First-principles data

| crystal | space group | case | method | result |
|---|---|---|---|---|
| elpasolite cesium lithium yttrium chloride | Fm-3m, no. 225 | +1% strain applied along the [110] axis | PET-MAD-S 1.6 (machine-learned potential) | strain-induced change in total energy 0.271 meV per atom; uniaxial normal stress (compression negative) 0.306 GPa |
| PdNi3Ge2Si2 | Pm | +2% biaxial strain in the (001) plane | MACE-MPA-0 (machine-learned potential) | strain-induced change in total energy 5.932 meV per atom; direction-averaged in-plane stress σ_ip (positive for tension) 3.391 GPa |
| Ge5Si7 | P3m1 | -0.5% biaxial strain in the (10-10) plane | GFN1-xTB (tight binding) | strain-induced change in total energy 0.566 meV per atom; direction-averaged in-plane stress σ_ip (positive for tension) -0.786 GPa |
| Ga3PSb2 | Imm2, no. 44 | -3.6% equibiaxial strain in (010), other strain components zero | WC | strain-induced change in total energy 34.91 meV per atom; direction-averaged in-plane stress σ_ip (positive for tension) -6.399 GPa |
| tiemannite (mercuric selenide) | - | +1.5% isotropic strain within the (001) plane | Stillinger-Weber (force field) | strain-induced change in total energy 2.394 meV per atom; direction-averaged in-plane stress σ_ip (positive for tension) 0.899 GPa |
| thortveitite-type magnesium pyroarsenate | - | +1.6% strain applied along the [100] axis | CHGNet 0.3.0 (machine-learned potential) | strain-induced change in total energy 0.495 meV per atom; uniaxial normal stress (compression negative) 0.803 GPa |
| CoPd | C2/m, no. 12 | +1% isotropic strain within the (100) plane | PET-OMat-S (machine-learned potential) | strain-induced change in total energy 2.361 meV per atom; direction-averaged in-plane stress σ_ip (positive for tension) 2.670 GPa |
| YSc4InN6 | Cm, no. 8 | +3.6% shear deformation between [010] and [001] | r2SCAN | strain-induced change in total energy 6.858 meV per atom; τ 5.015 GPa |
| lithium-intercalated graphite (LiC6) | - | -3% isotropic strain within the (0001) plane | PET-OMAD-S (machine-learned potential) | strain-induced change in total energy 53.88 meV per atom; direction-averaged in-plane stress σ_ip (positive for tension) -36.51 GPa |
| bütschliite K2CaC2O6 | - | +3% strain applied along the [1-100] axis | MACE-MPA-0+D3(BJ) (machine-learned potential) | strain-induced change in total energy 3.961 meV per atom; uniaxial normal stress (compression negative) 3.045 GPa |
| In4Te2SeS | - | 2D sheet, uniaxial strain of -1.5% parallel to the shortest primitive vector | MACE-MPA-0 (machine-learned potential) | strain-induced change in total energy 1.030 meV per atom; uniaxial stress (tension positive) -0.585 N/m |
| CuAu-type In0.5Ga0.5As | - | +3% strain applied along the [110] axis | PET-MAD-S 1.6 (machine-learned potential) | strain-induced change in total energy 4.359 meV per atom; uniaxial normal stress (compression negative) 1.830 GPa |
| Cd7S6Se | R3m, no. 160 | -1.5% equibiaxial strain in (0001), other strain components zero | Stillinger-Weber (force field) | strain-induced change in total energy 5.424 meV per atom; direction-averaged in-plane stress σ_ip (positive for tension) -2.358 GPa |
| PbSiGe2 | P3m1, no. 156 | -2.25% uniaxial deformation along [0001], cell otherwise fixed | SevenNet-0 (machine-learned potential) | strain-induced change in total energy 3.011 meV per atom; uniaxial normal stress (compression negative) -1.589 GPa |
| Pt3Cu2Hg3 | P4mm | -0.5% biaxial strain in the (001) plane | PET-MAD-S 1.6 (machine-learned potential) | strain-induced change in total energy 0.281 meV per atom; direction-averaged in-plane stress σ_ip (positive for tension) -0.539 GPa |
| HfNb2CN2 | P3m1, no. 156 | +2.25% shear deformation between [1-100] and [0001] | MACE-MPA-0 (machine-learned potential) | strain-induced change in total energy 3.096 meV per atom; τ 3.904 GPa |
| ordered CaBr1.5Cl0.5 | Pm, no. 6 | +1.2% strain applied along the [001] axis | MACE-MPA-0 (machine-learned potential) | strain-induced change in total energy 0.241 meV per atom; uniaxial normal stress (compression negative) 0.206 GPa |
| Ti3NbO8 | P2/m, no. 10 | +3% isotropic strain within the (100) plane | PBE | strain-induced change in total energy 15.91 meV per atom; direction-averaged in-plane stress σ_ip (positive for tension) 8.008 GPa |
| HgCd2S2Se | P3m1, no. 156 | +3% shear deformation between [0001] and [11-20] | PBEsol | strain-induced change in total energy 1.001 meV per atom; τ 0.411 GPa |
| β-silicon carbide | - | -1.5% isotropic strain within the (110) plane | PBEsol+D3(BJ) | strain-induced change in total energy 8.679 meV per atom; direction-averaged in-plane stress σ_ip (positive for tension) -9.040 GPa |
| 211 MAX phase vanadium aluminum carbide | - | +2% strain applied along the [0001] axis | PET-OMat-S (machine-learned potential) | strain-induced change in total energy 3.800 meV per atom; uniaxial normal stress (compression negative) 5.149 GPa |
| Fe3Co2Ni | P4/mmm, no. 123 | +1% isotropic strain within the (100) plane | EAM (force field) | strain-induced change in total energy 0.716 meV per atom; direction-averaged in-plane stress σ_ip (positive for tension) 1.025 GPa |
| GaAl2PAs2 | I-4m2, no. 119 | +2% isotropic strain within the (001) plane | PBE | strain-induced change in total energy 6.054 meV per atom; direction-averaged in-plane stress σ_ip (positive for tension) 2.135 GPa |
| FePb2TaO6 | Fm-3m, no. 225 | +2% equibiaxial strain in (111), other strain components zero | PET-OMat-S (machine-learned potential) | strain-induced change in total energy 4.604 meV per atom; direction-averaged in-plane stress σ_ip (positive for tension) 2.620 GPa |